Simulation summary

## ZnAu2SiSe4 (Pmn21, no. 31)
PBEsol+D3(BJ) results
computed minimum direct band gap: 0.972 eV

## Zr2I5F (Amm2, no. 38)
HSE06+D3(BJ) results
volume per atom: 34.7 Å³ per atom

## RhPdBaGe2 (C2, no. 5)
MACE-MPA-0 (machine-learned potential) results
ΔHf: -0.70 eV/atom

## Cr3V2 (I4/mmm, no. 139)
r²SCAN results
volume per atom: 11.9 Å³ per atom

## AgCuAl2S4 (I-42m), +1.5% biaxial strain in the (001) plane
r²SCAN results
electron band mass: 0.25 m_e

## Ni2CaSb2 (I4/mmm, no. 139)
r²SCAN-L results
DOS near EF (about ±0.2 eV): 0.491 states/eV per atom

## ZnSn2PbSe4 (Pmm2, no. 25), in the PbSn2ZnS4 lattice
r²SCAN results
remark: doubtful: a control may not isolate what it is meant to, or may not be quite as described
average distance from each atom to its closest neighbor: 2.750 angstrom
d_avg (Se site to first-shell neighbours): 2.873 angstrom

## LuRu (Pm-3m)
PBEsol results
elastic constant C44: 51.39 GPa
Voigt-Reuss-Hill Poisson ratio ν_VRH: 0.319
polycrystalline P-wave velocity: 4.106 km s⁻¹
transverse sound velocity vt of the polycrystalline aggregate: 2.118 km s⁻¹
θD from the mean sound velocity: 270.4 K

## Cu6Ni (Fmmm, no. 69)
MACE-MPA-0 (machine-learned potential) results
volume per atom: 11.9 Å³ per atom

## SnHgAg2Se2Te2 (C2, no. 5)
PBEsol results
B0: 46 GPa

## ZnMgAg2Pd4 (P4/mmm, no. 123)
PET-MAD-S 1.6 (machine-learned potential) results
B0: 116 GPa

## Sn3Rh6SrP (P-6m2, no. 187)
PET-OMAD-S (machine-learned potential) results
volume per atom: 17.0 Å³ per atom